Computed values

At the PBE+D3(BJ) level, 2H-tungsten diselenide (space group #194) (ε_biax = +2.4% in the (0001) plane, all other strains zero) shows a mean distance to the nearest neighbour of 2.550 Å, a shortest distance from Se to its first shell of neighbours of 2.550 Å and a longest distance from Se to its first shell of neighbours of 2.550 Å.
At the DFT (PBEsol) level, silica (space group #181) (ε_biax = -3.6% in the (11-20) plane, all other strains zero) shows a mean distance to the nearest neighbour of 1.589 Å, a shortest distance from O to its first shell of neighbours of 1.588 Å and a longest distance from O to its first shell of neighbours of 1.593 Å.
At the DFT (PBEsol) level, ordered In0.5Al1.5O3 (space group #8) (ε_biax = +1.6% in the (001) plane, all other strains zero) shows a mean distance to the nearest neighbour of 1.871 Å, a shortest distance from In to its first shell of neighbours of 2.037 Å and a longest distance from In to its first shell of neighbours of 2.077 Å.
At the DFT (PBE) level, Ba2YTi3O8 (space group #123) (+1.5% shear, axes [001] and [100]) shows a mean distance to the nearest neighbour of 2.135 Å, a shortest distance from Ti to its first shell of neighbours of 1.962 Å and a longest distance from Ti to its first shell of neighbours of 2.109 Å.